Calculated properties

Task: estimate the r2SCAN+rVV10 result for delta-GaSe.
Answer: mean phonon frequency (Ga) 174 cm-1 and mean phonon frequency (Se) 153 cm-1

Task: estimate the r2SCAN result for LaOS in Cmce.
Answer: strongest infrared line 284 cm-1, strongest infrared line's intensity 633 km/mol, total infrared intensity 2038 km/mol and highest polar longitudinal frequency 507 cm-1

Task: estimate the r2SCAN result for B19 TiAu martensite.
Answer: mean phonon frequency (Ti) 187 cm-1 and mean phonon frequency (Au) 93 cm-1

Q: What does r2SCAN give for Tm3PbC in Pm-3m?
A: The mean on site force constant (Tm) is 128 N/m, the mean on site force constant (Pb) is 76 N/m and the mean on site force constant (C) is 152 N/m.

Task: estimate the r2SCAN result for zinc-blende MnSe (remark: without LO-TO splitting).
Answer: highest zone-center phonon 215 cm⁻¹

Q: What does r2SCAN+rVV10 give for Ba2InAsSe5 in Cmc21 (remark: has imaginary modes)?
A: The most imaginary phonon frequency is -105 cm-1, the highest phonon frequency is 257 cm-1 and the highest longitudinal phonon frequency at gamma is 256 cm-1.

Task: estimate the r2SCAN and r2SCAN+rVV10 result for Cd2TeS in I-42d.
Answer: static dielectric constant 10.1

Task: estimate the HSE06 result for Ca3Al2P4 in Pnnm.
Answer: electronic permittivity 7.34, refractive index 2.71, birefringence 0.079, reflectance below the gap 0.212 and electronic polarisability 32.5 Å³ per formula unit

Q: What does r2SCAN + spin-orbit coupling give for CaPdTe in P63/mmc (remark: The undoped crystal's own electrons and holes change the coefficient by 10 μV/K or more up to 10¹⁸ per cm³ at 300 K, up to 10¹⁹ at 600 K and up to 10²⁰ at 900 K, and the second set's often at heavier doping and lower temperature too. Those values hang on the gap, and on giving electrons and holes the same relaxation time. r2SCAN usually makes a gap too narrow. HSE06 gives these bands a gap of 0.14 eV)?
A: The undoped Seebeck coefficient (300 K) is -34 μV/K, the undoped Seebeck coefficient (600 K) is 29 μV/K and the undoped Seebeck coefficient (900 K) is 51 μV/K.

Q: What does r2SCAN+rVV10 give for Cd4BeTe5 in I-4 (at 300 K)?
A: The median free path (heat carriers) is 190 nm, the median speed (heat carriers) is 1.8 km/s and the median lifetime (heat carriers) is 81 ps.

Q: What does r2SCAN+rVV10 give for ZrSnSeS3 in Pmn21 (remark: without LO-TO splitting)?
A: The highest zone-center phonon is 340 cm⁻¹.

Task: estimate the HSE06 + spin-orbit coupling result for SrAuScTe3 in P21/m.
Answer: undoped conductivity over relaxation time (300 K) 1.8e-05 ×10¹⁸ per Ω m s, undoped conductivity over relaxation time (600 K) 0.013 ×10¹⁸ per Ω m s and undoped conductivity over relaxation time (900 K) 0.14 ×10¹⁸ per Ω m s